r²SCAN predicts that Ba$_2$TlIn [Amm2, no. 38] has an absorptive part of the interband relative permittivity at 3 eV of 10 and an absorptive part of the interband relative permittivity at 5 eV of 3.2.
r²SCAN predicts that Ba$_4$PdSi$_3$ [Pmm2, no. 25] has an absorptive part of the interband relative permittivity at 0.5 eV of 19, an absorptive part of the interband relative permittivity at 0.75 eV of 19, an absorptive part of the interband relative permittivity at 1 eV of 18, an absorptive part of the interband relative permittivity at 1.25 eV of 13, an absorptive part of the interband relative permittivity at 1.5 eV of 12 and an absorptive part of the interband relative permittivity at 2 eV of 12.
r²SCAN predicts that Ba2Sr3Al5Sn [P-6m2] has an absorptive part of the interband relative permittivity at 3 eV of 13 and an absorptive part of the interband relative permittivity at 5 eV of 4.4.
r²SCAN predicts that YNi2Pt3 [P6/mmm] has an absorptive part of the interband relative permittivity at 3 eV of 14 and an absorptive part of the interband relative permittivity at 5 eV of 4.8.